Simulation summary

Within DFT-LDA, the (101̄1) surface plane of Ti₂Se₃ [R3̄c] (d_slab = 7.8 Å) (remark: doubtful: it includes the strain energy of another functional's geometry) is found to have a surface energy of 1.13 J/m^2. The (010) surface plane of VWGeSi₃ [Amm2] (d_slab = 9.0 Å) was studied in MACE-MPA-0 (machine-learned potential), where its surface energy equals 1.62 J/m^2. The (100) surface plane of NbWGe₂Si₂ [C2/m] (d_slab = 8.1 Å) was studied in DFT (PBEsol), where its surface energy equals 1.93 J/m^2. Within DFT-LDA, the (10-10) surface of BaPd2Au [R-3m] (8.0 Å film) (remark: doubtful: it includes the strain energy of another functional's geometry) is found to have a surface energy of 1.29 J/m^2. Within PET-OMat-S (machine-learned potential), the (010) surface plane of YZr₅N₆ [C2/m] (d_slab = 14.6 Å) is found to have a surface energy of 2.51 J/m^2. The (100) surface plane of TiRhCu₂ [I4/mmm] (d_slab = 5.3 Å) was studied in DFT (PBEsol), where its surface energy equals 2.46 J/m^2. Within HSE06 hybrid DFT, the (110) surface plane of Mg₃IrAu₂ [P4/mmm] (d_slab = 6.6 Å) (remark: doubtful: it includes the strain energy of another functional's geometry) is found to have a surface energy of 1.26 J/m^2. Within DFT (PBEsol), the (112̄0) surface plane of Au₂AgCuIn [R3m] (d_slab = 5.9 Å) is found to have a surface energy of 0.87 J/m^2. The (110) surface plane of CoFe [Pm3̄m] (d_slab = 4.0 Å) was studied in EAM (force field), where its surface energy equals 1.75 J/m^2. The (100) surface plane of CuMoO₄-III [P1̄] (d_slab = 9.3 Å) was studied in r2SCAN meta-GGA (remark: not the ground state), where its surface energy equals 2.56 J/m^2. The (100) surface of CaRuCuSi2 [I-4m2] (6.0 Å film) was studied in HSE03 (remark: doubtful: it includes the strain energy of another functional's geometry), where its surface energy equals 1.44 J/m^2. The (010) surface plane of LiTaO₃ [Cmcm] (d_slab = 3.8 Å) was studied in DFT (PBEsol), where its surface energy equals 3.19 J/m^2. The (001) surface plane of ZrBi [P2₁3] (d_slab = 11.5 Å) was studied in DFT-LDA (remark: doubtful: it includes the strain energy of another functional's geometry), where its surface energy equals 1.18 J/m^2. Within HSE12, the (001) surface plane of Mn₂CuAs₂O₈ [P1̄] (d_slab = 18.5 Å) (remark: doubtful: it includes the strain energy of another functional's geometry) is found to have a surface energy of 0.35 J/m^2. The (101) surface plane of BaCaPt [P4/nmm] (d_slab = 12.2 Å) was studied in BEEF-vdW (remark: doubtful: it includes the strain energy of another functional's geometry), where its surface energy equals 0.59 J/m^2. Within r²SCAN+SOC, the (112̄0) surface plane of Ru [R3̄m] (d_slab = 5.4 Å) (remark: doubtful: it includes the strain energy of another functional's geometry) is found to have a surface energy of 3.37 J/m^2.